First-principles data

Ba$_2$MnF$_6$ [I4/mmm] / r2SCAN+U / mean combined spin moment of each Mn atom and the polarization it induces 5 μB
BaCu$_2$CoSe$_4$ [Ama2] / HSE06 / computed band gap in one spin channel 2.55 eV
Ag$_2$P$_2$O$_7$ [C2/m] / r2SCAN / V/N 12.7 Å^3/atom
BaSr6Mg2 [P4/mmm] / r2SCAN / V/N 51.4 Å^3/atom
CaZn$_2$IrO$_6$ [C2/c] / r2SCAN shifted to the HSE06 gap / n$_b$(589 nm) 3.48 / real part of the refractive index at 589 nm with the electric field 27° off the a axis 3.57 / 589 nm refractive index for polarization 21° off the c-axis 3.86
MnTiV4O12 [C2] / HSE06 / computed smallest direct gap 2.47 eV
Ti$_3$Fe$_5$P$_4$ [Pm] / r2SCAN / ρλ along the worst axis 84.9 ×10⁻¹⁶ Ω m²
AgAlSiO$_4$ [I$\bar{4}$] / r2SCAN shifted to the HSE06 gap / direct absorption edge (α = 1 μm⁻¹) 4.89 eV / computed absorption edge offset above E$_g$ 0.83 eV / direct absorption edge (α = 10 μm⁻¹) 7.09 eV / optical absorption coefficient for vertical transitions at a wavelength of 589 nm 0.00 per μm / η$_{max}$ of an ideal 0.5 μm thick solar cell (direct transitions only) 0.0 %
C$_{30}$H$_{22}$ [P$\bar{1}$] / r2SCAN+rVV10 / elastic stiffness constant C$_{44}$ 3.6 GPa / elastic stiffness constant C$_{55}$ 5.8 GPa / elastic stiffness constant C$_{66}$ 5.1 GPa / elastic stiffness constant C$_{14}$ 0.6 GPa / elastic stiffness constant C$_{15}$ -1.9 GPa / elastic stiffness constant C$_{16}$ -3.1 GPa
Zr$_4$GaGe$_7$ [I$\bar{4}$m2] / r2SCAN / V/N 18.1 Å^3/atom
Y3Cu2 [P4/mbm] / r2SCAN / shortest Cu–Cu distance 2.41 Å / nearest-neighbour Y–Cu distance 2.83 Å
LaCo$_3$Si$_7$ [R$\bar{3}$c] / r2SCAN / principal EFG component V$_{zz}$ at the La site 8.37 ×10²¹ V/m² / η$_Q$(La) 0.00 / abs(C$_Q$) for La 41.7 MHz / highest NQR transition frequency for La 8.93 MHz / principal EFG component V$_{zz}$ at the Co site -6.55 ×10²¹ V/m² / η$_Q$(Co) 0.55
orthorhombic perovskite BaTiO$_3$ / r2SCAN + SOC / spin splitting of the valence band 2 meV / spin-splitting parameter α of the valence band 0.07 eV Å / CB spin splitting 0.00 meV
HfMnPt$_6$ [P4/mmm] / r2SCAN / V/N 15.5 Å^3/atom
Ni$_4$Pt$_3$Zn [C2] / r2SCAN / heat of formation -0.15 eV/atom
KClO2 [Cmcm] / r2SCAN / hole effective mass along a 1.7 m_e / m*$_h$,b 1.9 m_e / c-axis hole effective mass 2.2 m_e
HfTiNiRh [F$\bar{4}$3m] / r2SCAN / average Bader charge of Hf 1.54 e / average Bader charge of Ti 1.38 e / average Bader charge of Ni -1.08 e / average Bader charge of Rh -1.85 e
AcTeBr [Pnma] / r2SCAN+rVV10 / average Bader charge of Ac 2.02 e / average Bader charge of Te -1.24 e / average Bader charge of Br -0.78 e
NiAg2Au8 [C2/m] / r2SCAN / average volume of nickel atoms by Bader partitioning 11.6 Å³ / average volume of silver atoms by Bader partitioning 15.3 Å³ / average volume of gold atoms by Bader partitioning 17.9 Å³
Mg$_6$NiSn [P4$_2$cm] / r2SCAN / N(E$_F$) 0.25 per eV per atom
RuZnSn [I4/mmm] / r2SCAN / nearest-neighbour Ru–Zn distance 2.57 Å / nearest-neighbour Ru–Sn distance 2.78 Å
SrGeO$_4$H$_2$ [I$\bar{4}$2d] / r2SCAN / electron effective mass 0.44 m_e
ZnPdF$_6$ [R$\bar{3}$] / r2SCAN / electron effective mass 3.50 m_e
SrMg$_2$RhZn [P4/mmm] / r2SCAN (remark: metallic, and in good metals electrons carry most of the heat) / Pugh's ductility index (B/G) 3.16 / longitudinal sound velocity v$_L$ 4.25 km s⁻¹ / transverse sound velocity 2.01 km s⁻¹ / average sound velocity 2.26 km s⁻¹ / characteristic Debye temperature Θ 232 K / κ$_L$,min 0.55 W m⁻¹ K⁻¹
SrGa2Te2Se2 [Cccm] / r2SCAN+rVV10 / nearest-neighbour Ga–Se distance 2.42 Å / nearest-neighbour Ga–Te distance 2.63 Å / nearest-neighbour Sr–Se distance 3.35 Å
CsPuTe$_2$ [R$\bar{3}$m] / r2SCAN+rVV10 / effective mass of electrons in the (001) plane 6.5 m_e
Ag$_2$MgMnO$_4$ [P2/m] / HSE06 / max. abs. magnetic moment per Mn atom (within atomic spheres) 2.70 μB
C$_7$H$_5$ON [P$\bar{1}$] / r2SCAN+rVV10 / effective mass of electrons at an angle of 24° to the normal of the ab plane 0.76 m_e / m$_e$* (16° from [101]) 5.2 m_e / m$_e$* (20° from [1$\bar{1}$0]) 11 m_e
LiEuAs$_2$O$_7$ [P1] / r2SCAN / V/N 14.5 Å^3/atom
struvite-type RbMgAsO$_4$·6H$_2$O / r2SCAN+rVV10 / in-plane conduction-band effective mass 0.51 m_e / m*$_{DOS}$ (electrons) 0.51 m_e / effective density of states in the conduction band at 300 K 9.1e+18 cm^-3 / ΔE to next CB 0.98 eV / hole effective mass m$_h$* 18 m_e / hole DOS mass m$_{dh}$ 16 m_e
Na2CeCuCl8 [P-1] / r2SCAN+U+rVV10 / nearest-neighbour Cu–Cl distance 2.25 Å / nearest-neighbour Ce–Cl distance 2.59 Å / nearest-neighbour Na–Cl distance 2.72 Å
RuAl$_8$ [I4/mmm] / r2SCAN / abs. cross section per particle volume (small sphere in water, 400–700 nm) 9.6 μm²/μm³ / abs. cross section per particle volume (small sphere in water, 700–1350 nm) 2.6 μm²/μm³